* cubic NiCu$_{2}$ (Fm$\bar{3}$m): MACE-MPA-0 (machine-learned potential) formation energy 0.5 eV per atom
* Ga4O (P-43m): DFT (LDA) formation energy -0.3 eV per atom
* cubic PtPdSi (F$\bar{4}$3m): DFT-PBEsol formation energy -0.7 eV per atom
* cubic copper dioxide (Fd$\bar{3}$m): DFT-PBE (remark: doubtful) formation energy 0.0 eV per atom
* monoclinic YSc$_{2}$AlN$_{4}$ (Cm): DFT-PBEsol formation energy -1.7 eV per atom
* tetragonal Ce$_{2}$CoO$_{4}$ (I4/mmm): DFT-PBE formation energy -2.6 eV per atom
* trigonal YScInN$_{3}$ (P3m1): DFT-PBE formation energy -1.1 eV per atom
* orthorhombic AlB$_{4}$As$_{5}$ (Fmm2): DFT (LDA) (remark: doubtful: it includes the strain energy of another functional's geometry) formation energy 0.6 eV per atom